Computed values

We ran r2SCAN meta-GGA on trigonal AlGeHSr (P3m1) and found that its electron band mass is 0.28 m₀. We ran DFT-LDA on trigonal AlNaS2 (P-3m1) and found that its electron band mass is 0.45 m₀. When monoclinic N2Se2Sr5 (C2/m) ((001) plane strained biaxially by -3%) is calculated with r2SCAN meta-GGA, the electron band mass is 0.29 m₀. When triclinic C18H24N2O4 (P-1) (2 GPa) is calculated with r2SCAN+D3(BJ) (remark: doubtful), the electron band mass is 2.20 m₀.